HSE gives the V_In defect in cubic indium oxide (charge -2, spin 1/2, on the In site with 6 O at a mean 2.19 Å, about C1 symmetry, nucleus: In with 6 O at 2.15 to 2.20 Å, 2.2 Å from the atom with the most spin) (remark: this charge is never the stable one) a quadrupole coupling eQVzz/h of ¹¹⁵In of 171 MHz, a field-gradient asymmetry η of 0.11, a net spin on the atom (in its Voronoi cell) of -0.006 electrons, a net s spin on the atom (in its PAW sphere) of -0.006 electrons, a net p spin on the atom (in its PAW sphere) of -0.006 electrons and a net d spin on the atom (in its PAW sphere) of 0.003 electrons.